DFT-r2SCAN gives Cu2S5Sr2Th [C2/m, No. 12] a ρ of 5.13 g cm⁻³, an energy relative to the most stable decomposition products of -7 meV atom⁻¹ and a cohesion energy of 4.97 eV atom⁻¹.

DFT-r2SCAN predicts that CdGa16Y7 [Amm2, No. 38] has a ρ of 6.13 g cm⁻³, an energy relative to the most stable decomposition products of 45 meV atom⁻¹, a cohesion energy of 3.77 eV atom⁻¹ and a DOS at EF of 0.31 per eV per atom.